Calculated properties

GGA-PBE predicts that a (111) slab of δ′-LiAl3 (space group Pm-3m) (11.6 Å slab) has an average nearest-neighbor distance of 2.829 Å, a distance between the top and bottom atomic planes of the slab of 9.793 Å and a minimum interatomic distance of 2.813 Å.
GGA-PBE predicts that a (11-20) slab of Pb2SnS2Se (space group P3m1) (6.4 Å slab) has an average nearest-neighbor distance of 2.659 Å, a distance between the top and bottom atomic planes of the slab of 4.182 Å and a minimum interatomic distance of 2.537 Å.
GGA-PBEsol gives a (110) slab of α-cesium chloride (11.5 Å slab) (remark: doubtful) an average nearest-neighbor distance of 3.465 Å.
GGA-PBEsol gives the (11-20) surface of SnGeTe2 (space group R3m) (8.6 Å film) an average nearest-neighbor distance of 2.850 Å, a distance between the top and bottom atomic planes of the slab of 6.808 Å and a minimum interatomic distance of 2.769 Å.
r²SCAN+D3(BJ) predicts that a sheet of SnSSe (space group Cm) (2 layers) has an average nearest-neighbor distance of 2.615 Å, a distance between the outermost atomic planes of 9.397 Å and an average layer-to-layer distance of 6.157 Å.
DFT-LDA predicts that a (001) slab of ordered CoGe0.5Si0.5 (space group P2_1) (13.4 Å slab) has an average nearest-neighbor distance of 2.274 Å, a distance between the top and bottom atomic planes of the slab of 12.69 Å and a minimum interatomic distance of 2.183 Å.
DFT-LDA predicts that a (111) slab of Pd3In intermetallic (space group Pm-3m) (6.8 Å slab) has an average nearest-neighbor distance of 2.745 Å, a distance between the top and bottom atomic planes of the slab of 4.628 Å and a minimum interatomic distance of 2.736 Å.
GGA-PBEsol predicts that the (11-20) surface of HfZrC2 (space group R-3m) (8.2 Å film) has an average nearest-neighbor distance of 2.239 Å, a distance between the top and bottom atomic planes of the slab of 6.445 Å and a minimum interatomic distance of 2.174 Å.
GGA-PBEsol gives a (11-20) slab of InAlCTe (space group R3m) (3.6 Å slab) an average nearest-neighbor distance of 2.173 Å, a distance between the top and bottom atomic planes of the slab of 2.708 Å and a minimum interatomic distance of 1.888 Å.
GGA-PBEsol predicts that the (100) surface of TaNbTe8 (space group P422) (6.5 Å film) has an average nearest-neighbor distance of 2.852 Å, a distance between the top and bottom atomic planes of the slab of 4.293 Å and a minimum interatomic distance of 2.822 Å.
DFT-LDA gives the (010) surface of HfTiO4 (space group Pc) (4.9 Å film) an average nearest-neighbor distance of 1.886 Å, a distance between the top and bottom atomic planes of the slab of 4.130 Å and a minimum interatomic distance of 1.804 Å.
GGA-PBE predicts that a (100) slab of Ta2Ga3 intermetallic (space group P4/m) (9.6 Å slab) has an average nearest-neighbor distance of 2.724 Å, a distance between the top and bottom atomic planes of the slab of 8.743 Å and a minimum interatomic distance of 2.669 Å.
GGA-PBEsol gives a (010) slab of Ga5P2As2Sb (space group Cm) (8.0 Å slab) an average nearest-neighbor distance of 2.387 Å, a distance between the top and bottom atomic planes of the slab of 6.984 Å and a minimum interatomic distance of 2.317 Å.
GGA-PBE gives the (010) surface of Ta3CN2 (space group Amm2) (18.5 Å film) an average nearest-neighbor distance of 2.075 Å, a distance between the top and bottom atomic planes of the slab of 17.47 Å and a minimum interatomic distance of 1.977 Å.
GGA-PBE gives a (100) slab of orthorhombic lanthanum lutetium oxide (6.0 Å slab) an average nearest-neighbor distance of 2.157 Å, a distance between the top and bottom atomic planes of the slab of 4.782 Å and a minimum interatomic distance of 2.071 Å.
GGA-PBEsol predicts that a (010) slab of W2Co2BP (space group Pmn2_1) (11.7 Å slab) has an average nearest-neighbor distance of 2.212 Å, a distance between the top and bottom atomic planes of the slab of 11.45 Å and a minimum interatomic distance of 2.036 Å.